{"compound": "antifluorite dicalcium silicide", "system": "carriers: holes", "method": "HSE06 with spin-orbit coupling where it matters, averaged at 300 K, over all directions", "⟨m_h*⟩ (HSE06) [mₑ]": 2.55}